Calculated properties

DFT (PBEsol) gives WO2Br2 (P4/mmm) (remark: doubtful: the gap is so narrow that the bands may be crossed or inverted) a theoretical minimum vertical band gap of 0.280 eV.
DFT-LDA gives Ir3Au intermetallic (I4/mmm) (remark: doubtful) an average Fermi velocity of 3.847 10⁵ m/s.
MACE-MPA-0 (machine-learned potential) gives Nb2TiZr2N5 (R3m) a bulk modulus B of 273 GPa.
HSE03 predicts that P (Pa-3) has a theoretical band gap E_g of 2.2 eV. Measurements on P (black phosphorus) find a band gap of 0.3 eV (layered).